Formula  Symmetry  Case  Method  Result
Mo3VTe5S3  Pm, #6  -  rVV10  formation energy -0.42 eV per atom
SnSi5  P3m1, #156  neutral tin vacancy defect, supercell size: 24 atoms  DFT-LDA  largest spin moment on one atom 0.000 μB
Al2NiCo  P4/mmm, #123  platinum-on-cobalt substitution, 12.5% Pt doping  DFT (PBE)  density of states within about 0.4 eV of the Fermi level 0.551 states/eV per atom
ordered Ga0.5Al1.5O3  R3, #146  cadmium-on-gallium substitution, 1 out of 4  DFT (PBEsol)  net spin moment of the cell 1 μB; largest spin moment on one atom 0.092 μB
SnInAg6  P4/mmm, #123  mercury-on-indium substitution, 1 out of 4  SevenNet-0 (machine-learned potential)  substitution energy 0.25 eV
WTaN2  Cm, #8  -  DFT (PBEsol)  shortest distance between two atoms 1.933 Å
(0 0 1) MnP-type PtSi surface  -  d_slab = 15.0 Å  DFT (r2SCAN)  density of states within about 0.2 eV of the Fermi level 0.317 states/eV per atom
Re3Ni  P63/mmc  (0001) surface, 8.7 Å film  optB88-vdW  density of states within about 0.2 eV of the Fermi level 0.632 states/eV per atom